{"compound": "2H-stannic sulfide", "space_group": "P-3m1", "system": "Sb at the Sn position, 1 in 9", "method": "PBE", "remark": "doubtful", "net spin moment of the cell [μB]": 0.469, "largest spin moment on one atom [μB]": 0.059}